First-principles data

Task: estimate the LDA result for anatase TiO2 with 1 Zn for Ti and 1 interstitial Zn in 8 formula units (lowest arrangement found, stress-free, space group P1, the ideal anatase cell's axes a ≤ b) (remark: the same calculation in r2SCAN+rVV10 missed its lab check; the cell is polar, so this may be a frozen ferroelectric's response).
Answer: relative weight of the soft mode in the phonon part of the permittivity (E ∥ c) 0.07

Task: estimate the r2SCAN+rVV10 result for perovskite SrTiO3 with 3 Sn for Ti in 8 formula units (one quasi-random cell, stress-free, space group P1, pseudocubic axes a ≤ b ≤ c) (remark: this method missed its lab check; functionals disagree on how polar it is; the cell is polar, so this may be a frozen ferroelectric's response; omits the quantum motion that keeps real SrTiO3 non-polar).
Answer: relative weight of the soft mode in the phonon part of the permittivity (E ∥ c) 0.15